Simulation summary

Ge$_{2}$N$_{2}$O (Cc, No. 9) (-0.5% uniaxial strain along [010]) was studied in PBEsol, where its mean electron mass equals 0.31 m_e.

Within r²SCAN, CrTaO4 (Cmmm) (-2% biaxial strain in the (001) plane) is found to have a net moment of 0.5 μB/atom.

Within PBE+D3(BJ), SnPtS$_{4}$ (P2/m, No. 10) is found to have a mean electron mass of 0.47 m_e.

A sheet of WMoO$_{6}$ was studied in SevenNet-0 (machine-learned potential), where its lowest optical phonon at the zone centre (negative if imaginary) equals 50.14 cm⁻¹.

Within PBEsol, trigonal C2GaV (P3m1, No. 156) is found to have a density of states within about 0.2 eV of the Fermi level of 0.284 states/eV per atom.

Experiment gives unstrained NbTe2 (phase not stated) a band gap of 0 eV (metallic, no gap). Within SCAN, 1T-NbTe2 (P-3m1) (+1.5% biaxial strain in the (0001) plane) is found to have a theoretical band gap of 0.0 eV.

Within BLYP, ScGaN$_{2}$ (P3m1, No. 156) (+2% biaxial strain in the (11-20) plane) is found to have a volume of 14 Å³/atom.

TiNbO4 (Pmma) (-1.5% uniaxial strain along [010]) was studied in r²SCAN, where its energy relative to the unstrained cell equals 0.622 meV/atom and its uniaxial stress, positive in tension equals -0.817 GPa.